Calculated properties

Ge dangling bond back-bonded to three Ge atoms near the Al2O3/Ge(001) interface, 0.6 Å into the Ge from interface 2, the lower (001) face of Ge against Al2O3, total charge 0, reaction: Ge• + HCl → Ge-Cl + H / HISS (remark: one path at one site in one model; not checked against measurements) / ΔE_rxn (separated reactants → separated products) 1.83 eV
a Ge dangling bond (backed by three Ge) near the interface of nitrided GeO2 on Ge(001), 0.9 Å into the Ge from interface 2, total charge 0, reaction: Ge• + H2 → Ge-H + H / r2SCAN+rVV10 (remark: one path at one site in one model; not checked against measurements) / ΔE_rxn (separated reactants → separated products) 1.72 eV
Si(110) topped by SiO2 and then HfO2, Si dangling bond (backed by three Si, a centre of the Pb family) near the interface, 0.9 Å into the Si from interface 1, the upper (110) face of Si against SiO2, total charge 0, reaction: Si• + H2 → Si-H + H / HSE06 (remark: one path at one site in one model; this method missed its lab check) / ΔE_rxn (separated reactants → separated products) 1.53 eV
near-interface Si dangling bond with two O and one Si back-bonds at SiO2 on Si(111), 1.4 Å into the amorphous SiO2 from interface 1, total charge 0, reaction: Si• + HF → Si-F + H / HSE06 (remark: one path at one site in one model; not checked against measurements) / ΔE_rxn (separated reactants → separated products) -0.59 eV
Si₂Ge-back-bonded Ge dangling bond near the interface of SiO2 with strain-free Si0.5Ge0.5(001), 1.4 Å into the Si0.5Ge0.5 from interface 1, total charge 0, reaction: Ge• + HF → Ge-F + H / RPBE (remark: one path at one site in one model; not checked against measurements) / ΔE_rxn (separated reactants → separated products) 1.72 eV
Ge dangling bond (back-bonds to two Ge and one Si) near the interface of SiO2 on strain-relaxed Si0.25Ge0.75(001), 0.5 Å into the Si0.25Ge0.75 from interface 2, total charge 0, reaction: Ge• + HF → Ge-F + H / HSE06 (remark: one path at one site in one model; not checked against measurements) / ΔE_rxn (separated reactants → separated products) 1.14 eV
trivalent Si center back-bonded to two Si atoms and one O atom near the Si(001)/Al2O3 interface, 0.6 Å into the Si from interface 1, the upper (001) face of Si against Al2O3, total charge 0, reaction: Si• + HF → Si-F + H / r2SCAN (remark: one path at one site in one model; not checked against measurements) / ΔE_rxn (separated reactants → separated products) 0.09 eV
Ge2Si≡Si• center near the interface of HfO2/SiO2 with Si0.75Ge0.25(001) coherently strained to Si, 0.6 Å into the Si0.75Ge0.25 from interface 4, the lower (001) face of Si0.75Ge0.25 against SiO2, total charge 0, reaction: Si• + HF → Si-F + H / r2SCAN (remark: one path at one site in one model; not checked against measurements) / ΔE_rxn (separated reactants → separated products) 0.48 eV
a Ga dangling bond (backed by two Sb and one O) near the interface of Al2O3 on Ga-terminated GaSb(001), 0.2 Å into the GaSb from interface 1, the upper cation-terminated (001) face of GaSb against Al2O3, total charge 0, reaction: Ga• + HF → Ga-F + H / r2SCAN (remark: one path at one site in one model; an end point may not be fully relaxed; not checked against measurements) / ΔE_rxn (separated reactants → separated products) 0.69 eV
Ga DB backed by three N atoms near the GaN(0001)/HfO2 interface, 0.7 Å into the GaN from interface 1, the Ga face, (0001), of GaN against HfO2, total charge 0, reaction: Ga• + H2 → Ga-H + H / RPBE (remark: one path at one site in one model; not checked against measurements) / ΔE_rxn (separated reactants → separated products) 1.33 eV
dangling bond on Si bonded to two O and one Ge, near the interface between SiO2 and the underlying Ge(001), 1.1 Å into the amorphous SiO2 from interface 2, total charge 0, reaction: Si• + H2 → Si-H + H / LC-ωPBE (remark: one path at one site in one model; the dangling bond's spin starts on another atom; the bonds that change differ from those named; the same calculation in HSE06 missed its lab check) / ΔE_rxn (separated reactants → separated products) 0.63 eV
a Ga dangling bond (backed by three As) near the interface of Al2O3 on In0.5Ga0.5As(110), 1.2 Å into the In0.5Ga0.5As from interface 1, the upper (110) face of In0.5Ga0.5As against Al2O3, total charge 0, reaction: Ga• + H2 → Ga-H + H / RPBE (remark: one path at one site in one model; not checked against measurements) / ΔE_rxn (separated reactants → separated products) 1.93 eV
trivalent Si center back-bonded to two Si atoms and one O atom near the Si(001)/HfO2 interface, 0.6 Å into the Si from interface 2, the lower (001) face of Si against HfO2, total charge 0, reaction: Si• + HCl → Si-Cl + H / r2SCAN+rVV10 (remark: one path at one site in one model; not checked against measurements) / ΔE_rxn (separated reactants → separated products) 0.13 eV